DFT results

| Formula | Space group | System | Theory | Average nearest-neighbour interatomic distance [angstrom] | Extent of the slab's atomic coordinates along the surface normal [angstrom] | Separation of the closest pair of atoms [angstrom] |
|---|---|---|---|---|---|---|
| ZrTi2NbN4 | No. 160 | (11-20) surface, film thickness 7.7 Å | DFT-PBEsol | 2.048 | 6.245 | 1.945 |